DFT results

With r2SCAN+U, we obtain for CsFe2O4 (Cm, #8) a calculated band gap of 0.34 eV.